Calculated properties

Q: What does HISS give for a Re dopant on a Si site in beta-silicon nitride (P6_3/m) (M_tot = 0 μ_B at q = -1, M_tot = 1 μ_B at q = -2, metastable state at q = -2) (remark: one charge is never the lowest (negative U); the carrier changes its orbital on the way; such barriers missed their lab check, and real ones can be far lower)?
A: The Marcus barrier for electron capture in charge state -1 is 0.00 eV.

Task: estimate the DD-r²SCAN result for F on N's site next to a vacancy of Ga in wurtzite GaN (P63mc) (net spin 1 μB at charge +2 and 2 μB at charge +1) (remark: the spin is unsure; may be a broken-symmetry spin state; other motions may carry the capture; such barriers missed their lab check, and real ones can be far lower).
Answer: Marcus barrier for electron capture in charge state +2 2.19 eV

Task: estimate the r2SCAN result for Ir on Hf's site in monoclinic HfO2 (P21/c) (net spin 1 μB at charge -2 and 0 μB at charge -3) (remark: one charge is never the lowest (negative U); the host also self-traps holes; such barriers missed their lab check, and real ones can be far lower).
Answer: Marcus hole-capture barrier, q = -3 1.74 eV

Q: What does HSE06 give for substitutional Au in diamond cubic silicon (M_tot = 2 μ_B at q = +1, M_tot = 1 μ_B at q = 0) (remark: the spin is unsure; such barriers missed their lab check, and real ones can be far lower)?
A: The Marcus barrier for electron capture in charge state +1 is 1.32 eV and the Marcus hole-capture barrier, q = 0 is 0.04 eV.

Task: estimate the r2SCAN result for a C interstitial in 4H-silicon carbide (P6_3mc) (M_tot = 0 μ_B at q = +2, M_tot = 1 μ_B at q = +1) (remark: such barriers missed their lab check, and real ones can be far lower).
Answer: Marcus barrier for electron capture in charge state +2 1.19 eV, classical barrier for hole capture at charge state +1 (configuration-coordinate diagram) 0.02 eV and Marcus hole-capture barrier, q = +1 0.02 eV

Task: estimate the HISS result for Pd on Si's site in alpha-quartz SiO2 (P3221) (net spin 2 μB at charge 0 and 1 μB at charge -1, in a metastable form at charge -1) (remark: the spin is unsure; a lower state was found; such barriers missed their lab check, and real ones can be far lower).
Answer: Marcus hole-capture barrier, q = -1 0.91 eV

Q: What does HSE06 give for a P dopant on an O site in IGZO (P2/m) (ordered cations, at the O site with nearest neighbours 3 In + 1 Zn (d_avg = 2.12 Å), spin moment 1 μB in the +6 charge state and 0 μB in the +5 charge state) (remark: it has rearranged away from the named sites; one charge is never the lowest (negative U); an unsure charge correction; such barriers missed their lab check, and real ones can be far lower)?
A: The Marcus barrier for electron capture in charge state +6 is 0.72 eV, the classical barrier for hole capture at charge state +5 (configuration-coordinate diagram) is 0.12 eV and the Marcus hole-capture barrier, q = +5 is 0.11 eV.

Task: estimate the r2SCAN result for a Ga interstitial in β-gallium oxide (M_tot = 1 μ_B at q = +2, M_tot = 0 μ_B at q = +1) (remark: one charge is never the lowest (negative U); the host also self-traps holes; from an extrapolated curve; such barriers missed their lab check, and real ones can be far lower).
Answer: Marcus hole-capture barrier, q = +1 0.82 eV

Q: What does HISS give for a Cu dopant on an In site in cubic indium oxide (indium site having 6 oxygen neighbours, mean distance 2.18 Å, excess of spin-up over spin-down worth 2 μB at charge 0 and 1 μB at charge -1, charge -1 relaxed to a metastable form) (remark: such barriers missed their lab check, and real ones can be far lower)?
A: The Marcus barrier for electron capture in charge state 0 is 0.11 eV.

Task: estimate the r2SCAN result for a Se dopant on an O site in alpha-alumina (R-3c) (net spin 1 μB at charge +3 and 0 μB at charge +2, in a metastable form at charge +3 and +2) (remark: one charge is never the lowest (negative U); one vibration describes it poorly; such barriers missed their lab check, and real ones can be far lower).
Answer: Marcus barrier for electron capture in charge state +3 1.48 eV, classical barrier for hole capture at charge state +2 (configuration-coordinate diagram) 0.00 eV and Marcus hole-capture barrier, q = +2 0.01 eV

Task: estimate the HSE06 result for Ru on Zr's site in monoclinic ZrO2 (P21/c) (net spin 2 μB at charge +2 and 3 μB at charge +1) (remark: the spin is unsure; a lower electronic state was found; the host also self-traps holes; from an extrapolated curve; such barriers missed their lab check, and real ones can be far lower).
Answer: Marcus hole-capture barrier, q = +1 0.12 eV

Q: What does r2SCAN give for an oxygen divacancy in wurtzite zinc oxide (M_tot = 1 μ_B at q = +3, M_tot = 0 μ_B at q = +2) (remark: one charge is never the lowest (negative U); the pair isn't bound at some charges; one charge would lose its carrier to a band; from an extrapolated curve; such barriers missed their lab check, and real ones can be far lower)?
A: The Marcus barrier for electron capture in charge state +3 is 0.27 eV and the Marcus hole-capture barrier, q = +2 is 0.52 eV.

Q: What does HISS give for a Zn dopant on a La site in A-lanthanum oxide (M_tot = 1 μ_B at q = -2, M_tot = 0 μ_B at q = -3) (remark: one charge is never the lowest (negative U); the host also self-traps holes; such barriers missed their lab check, and real ones can be far lower)?
A: The Marcus hole-capture barrier, q = -3 is 1.92 eV.